| Crystal | Symmetry | Theory | Mean electron mass [m_e] |
|---|---|---|---|
| Ag3C4CuN4S4 | #1 | r2SCAN meta-GGA | 0.69 |